First-principles data

When Ge1 Te1 in F-43m is calculated with MACE-MPA-0 (machine-learned potential) (remark: doubtful: it includes the strain energy of another functional's geometry), the E − E_rocksalt is 232.4 meV/atom.
We ran PET-OMAD-S (machine-learned potential) on GeS in F-43m (remark: doubtful: it includes the strain energy of another functional's geometry) and found that its E − E_rocksalt is 331.9 meV/atom.